When the F_O defect in a-In-Ga-Zn-O with a cation ratio of In:Ga:Zn = 10:1:1 (charge +1, as a fluoride ion, with F bonded to In at 2.24 Å, In at 2.30 Å, In at 2.33 Å, In at 2.39 Å) is calculated with r²SCAN (remark: a learned potential made the glass), the highest local vibrational mode frequency of the defect (harmonic, frozen host) is 333 cm-1 and the Bader effective charge of that F is -0.81 e.
When chlorine substituting for oxygen in amorphous gallium zinc oxide with Ga:Zn = 1:1 (charge -1, as a chloride ion, with two electrons trapped near it, with Cl bonded to Zn at 2.43 Å, Zn at 2.52 Å, Zn at 2.56 Å, Zn at 2.64 Å) is calculated with r²SCAN (remark: a learned potential made the glass; the ion has left its site, so it's more like an interstitial near a neutral vacancy), the highest local vibrational mode frequency of the defect (harmonic, frozen host) is 229 cm-1 and the Bader effective charge of that Cl is -0.67 e.
When chlorine substituting for oxygen in amorphous indium zinc oxide with In:Zn = 1:1 (charge +1, as a chloride ion, with Cl bonded to Zn at 2.35 Å, In at 2.54 Å, In at 2.71 Å, Zn at 2.82 Å) is calculated with r²SCAN (remark: a learned potential made the glass), the highest local vibrational mode frequency of the defect (harmonic, frozen host) is 275 cm-1 and the Bader effective charge of that Cl is -0.65 e.
When chlorine substituting for oxygen in amorphous indium zinc oxide with In:Zn = 5:1 (charge +1, as a chloride ion, with Cl bonded to In at 2.45 Å, In at 2.59 Å, In at 2.83 Å) is calculated with r²SCAN (remark: a learned potential made the glass), the highest local vibrational mode frequency of the defect (harmonic, frozen host) is 291 cm-1 and the Bader effective charge of that Cl is -0.63 e.
We ran r²SCAN on the F_O defect in a-In-Ga-Zn-O with a cation ratio of In:Ga:Zn = 1:2:1 (charge -1, as a fluoride ion, with two electrons trapped near it, with F bonded to Ga at 1.85 Å, In at 2.32 Å) (remark: a learned potential made the glass; in a larger cell the conduction band may take its electrons) and found that its highest local vibrational mode frequency of the defect (harmonic, frozen host) is 490 cm-1 and its Bader effective charge of that F is -0.80 e.
When the N_O defect in a-In-Ga-Zn-O with a cation ratio of In:Ga:Zn = 1:1:2 (charge -1, as a nitride ion, with N bonded to Ga at 1.91 Å, Ga at 1.92 Å, Zn at 1.98 Å, Zn at 2.02 Å) is calculated with r²SCAN (remark: a learned potential made the glass), the highest local vibrational mode frequency of the defect (harmonic, frozen host) is 640 cm-1 and the Bader effective charge of that N is -1.59 e.
When fluorine substituting for oxygen in amorphous gallium zinc oxide with Ga:Zn = 5:1 (q = +1, fluoride, d(F–Ga) = 1.91 Å, 1.92 Å) is calculated with r²SCAN (remark: a learned potential made the glass; a lower form of another sort isn't counted), the highest local vibrational mode frequency of the defect (harmonic, frozen host) is 533 cm-1 and the Bader effective charge of that F is -0.80 e.
When O_i defect in amorphous Ga-Zn oxide, cation ratio Ga:Zn = 1:5 (charge -2, as an oxide ion, with O bonded to Ga at 1.94 Å, Zn at 1.95 Å, Zn at 1.97 Å, Zn at 2.24 Å) is calculated with r²SCAN (remark: a learned potential made the glass), the highest local vibrational mode frequency of the defect (harmonic, frozen host) is 539 cm-1 and the Bader effective charge of that O is -1.32 e.